Simulation summary

PBEsol+DMFT predicts that a chromium substitutional on tin (Cr_Sn) in Cd2SnSe4 in I-4 (substitution level 1/5) has a largest lasting magnetic moment of any d shell in the paramagnetic regime of 2.319 μB and a maximum equal-time d-shell moment of 2.737 μB.
r2SCAN meta-GGA predicts that Hg substituting for Al in MnCo3Al2 in P4/mmm (1 in 8) has an a-axis length of 2.883 angstrom, a c-axis length of 8.550 angstrom, an average bond length at the dopant site (8 nearest neighbors) of 2.567 angstrom and a change in average atomic volume of 3.007 %.
DFT (PBEsol) predicts that the (110) surface plane of ErTl in Pm-3m (film 10.6 angstroms in thickness) has a surface formation energy of 0.84 J/m^2.
DFT-LDA predicts that LaPdGaAl2 in Imm2 (remark: doubtful: it includes the strain energy of another functional's geometry) has a ΔHf of -0.71 eV/atom.